First-principles data

Q: What does GGA-PBEsol give for a 2-atom Mo cluster on bare C54-TiSi2(001) (lowest-energy structure found, unreacted with the surface) (remark: the same calculation in r2SCAN+rVV10 missed its lab check; rests on an intact structure that is metastable against reacting with the surface; the thin slab distorts; the surface is metastable, as it has a lower form)?
A: The Eb/n relative to isolated adatoms (positive = attractive) is 0.42 eV, the detachment energy of one atom to an isolated adatom is 0.84 eV, the E_f/atom, referenced to the bulk metal is 1.67 eV and the per-atom atomisation energy of the adsorbed cluster into gas-phase atoms, leaving the clean slab is 5.45 eV.

Task: estimate the ωB97X-D3(BJ) result for gaseous SO(OH)⁺ (singlet, cation of: hydroxooxosulfur).
Answer: ZPVE 0.503 eV

Q: What does HISS give for a +2 charged peroxide defect (self-trapped holes) in amorphous indium gallium zinc oxide (In:Ga:Zn = 1:1:4) (mean value for sites at the upper edge of the valence band) (remark: a learned potential made the glass; not checked against measurements, and a related check on crystals missed)?
A: The (+2/0) level's depth below the conduction band minimum is 2.15 eV and the (+2/0) level relative to the valence band maximum is 1.14 eV.

Task: estimate the ωB97M-V//ωB97X-D3(BJ) result for gaseous TiMeCl2 (name: dichloro(methyl)titanium).
Answer: Ti(3d) character of the attached electron's orbital at the anion's equilibrium geometry 89 %, Cl(3p) character of the attached electron's orbital at the anion's equilibrium geometry 4 %, fraction of the excess-electron orbital not spanned by the occupied free-atom shells at the anion equilibrium geometry 5 % and r_rms (added-electron orbital, anion at its optimized geometry) 1.1 Å

Q: What does HSE06 + transition-state theory with r2SCAN prefactors give for oxygen vacancy (V_O) in amorphous indium gallium zinc oxide with In:Ga:Zn = 3:1:2 (168-atom cell, configuration 5) (remark: a learned potential made the glass; not checked against measurements; the highest saddle's energy is only estimated)?
A: The log10 diffusion coefficient (cm²/s) of the defect with charge +2 at T = 100 °C is -15.2, the log10 diffusion coefficient (cm²/s) of the defect with charge +2 at T = 200 °C is -12.2, the log10 diffusion coefficient (cm²/s) of the defect with charge +2 at T = 300 °C is -10.4 and the log10 diffusion coefficient (cm²/s) of the defect with charge +2 at T = 400 °C is -9.1.

Task: estimate the scalar-relativistic CCSD(T) result for a single gas-phase pair of neutral Sc and Hf atoms (lowest-energy state found, zero impact parameter, as a function of c.m. collision energy) (remark: not checked against measurements; lacks spin-orbit coupling, which matters here; less sure, as one determinant describes the pair poorly).
Answer: distance of closest approach at 1 eV 1.945 Å and distance of closest approach at 3 eV 1.798 Å

Task: estimate the HSE result for the F_O defect in amorphous Ga2O3 (O site, pre-defect bonds to Ga of 1.86/1.89/1.96 Å, EF = EC, vs. ½F2 and ½O2) (remark: a learned potential made the glass; not checked against measurements; one site in one model).
Answer: ΔEf (charge +1) 0.37 eV

Q: What does RPBE ΔSCF on r2SCAN+rVV10 geometries give for a C atom (in C2F3O; bonded to 3 F and C) of reacted CF3COOH (split into OH (on Co and Si) and C2F3O (on Co and Si)) on bare CoSi2(111), ending in a Si-Co-Si trilayer (coverage 0.91 per nm²) (remark: not checked against measurements; other products may be lower)?
A: The C 1s CLS (reference: C bonded to 3 F and C in CF3COOH gas, adsorbate-free surface WF added) is -2.65 eV.

Q: What does r2SCAN + T-matrix and Boltzmann transport give for the point defect Sn(Si) in β-Si3N4 (#176) (q = -2, Sn relaxed into a vacancy–Sn_i-like complex, phonon–electron scattering omitted, n_def = 1 × 10^20 cm^-3, directional avg.) (remark: this method missed its lab check on dopants that give free carriers; this method makes the pure crystal's conductivity far too high)?
A: The lattice thermal conductivity at room temperature with defect scattering from the mass difference only is 85.9 W/(m·K).

Task: estimate the LAK on r2SCAN geometries result for a Ga atom (bonded to 4 O; 3.07 Å from the defect) at an O vacancy holding one H (charge -1; as H on metal; the missing O was bonded to 1 In and 2 Ga; nearest metals Ga at 1.6 Å, Ga at 2.2 Å, In at 2.5 Å, Ga at 2.7 Å and Ga at 3.5 Å) in amorphous 2:3:1 indium-gallium-zinc oxide (remark: such values missed their lab check; a learned potential made the glass; it may ionize in a larger cell; metals trap two of the electrons, and in HSE06 such forms are almost never as stable as charge +1).
Answer: ⁷¹Ga quadrupole coupling constant (C_Q) -26.0 MHz

Q: What does r2SCAN ΔSCF give for an O atom (bonded to 3 Ti at 1.88 to 2.05 Å; bonded to the added Ti; 1.8 Å into the monoclinic ZrO2(010) from the electrode's outer plane) at Ti on Zr's site (3.0 Å into the monoclinic ZrO2(010) from the electrode's outer plane) in a stack of m-phase ZrO2(010) film between TiN(001) contacts with 5.5 added oxygen atoms per square nanometer (remark: atoms' shifts narrowly missed their lab check; one small model of the interface; the oxide's binding energies are probably too high)?
A: The EB(O 1s) relative to EF, calibrated to one measured peak is 529.91 eV.

Task: estimate the RPBE//r2SCAN+rVV10 result for the reaction Hf* + 4 F* + 4 Hhfac(g) → Hf vacancy + Hf(hfac)4(g) + 4 HF(g) at a top Hf atom (originally bonded to 6 F) on amorphous HfF4 (1.39 nm² cell) (remark: r2SCAN+rVV10 missed its lab check on which materials etch; one site of one small amorphous model).
Answer: ΔE_rxn per atom removed (overall reaction) 2.02 eV

Q: What does HSE06 ΔSCF on r2SCAN+rVV10 geometries give for a surface O atom (bonded to Si, and to Hf of the adsorbate; 0.3 Å below the adsorbate-free surface's top heavy atom) beside the adsorbed product of the step O-HfCl(OH)2* + H2O → O-Hf(OH)3* + HCl (earlier: HfCl4 binds at O-H and loses Cl as HCl, then H2O replaces the grafted group's Cl with OH, releasing HCl (twice)) on (101) surface of α-cristobalite SiO2 with a single-silanol density of 4.9 nm⁻² (surface coverage 0.61 nm⁻²) (remark: its lab check passed, but had no case like this; the product may have lower forms)?
A: The BE(O 1s) relative to E_vac of the surface prior to adsorption (single-line experimental calibration) is 537.17 eV and the O 1s chemical shift referenced to the substrate's own O 1s line is -0.78 eV.

Q: What does LAK give for LiPdAl2 (#225) (DFT-r2SCAN optimised crystal structure)?
A: The G/A (ballistic) across (001) is 0.664 ×10¹⁵ S/m², the G/A (ballistic) across (110) is 0.678 ×10¹⁵ S/m² and the G/A (ballistic) across (111) is 0.723 ×10¹⁵ S/m².

Q: What does r²SCAN give for the 11 O atoms (those within 4 Å of the defect) at an O vacancy (charge +2; the missing O was bonded to 1 In, 1 Ga and 2 Zn; nearest metals Zn at 1.6 Å, In at 2.3 Å, Zn at 2.3 Å, Ga at 2.7 Å and In at 3.4 Å) in InGaZnO4 (amorphous, quench rate = 270 K/ps) (remark: not checked against measurements; a learned potential made the glass; without the cell's charged background, about 0.2 eV higher per unit of positive charge)?
A: The average O 1s XPS binding-energy shift (initial-state approximation, referenced to the same atoms without the defect) is 0.05 eV.

Task: estimate the CCSD(T)//ωB97X-D3(BJ) result for the gas-phase dissociative ionization e⁻ + MgCl(OEt) → MgCl⁺ + OEt + 2 e⁻ (remark: not checked against measurements; a structure keeps a stray imaginary mode).
Answer: thermochemical onset at 0 K 11.86 eV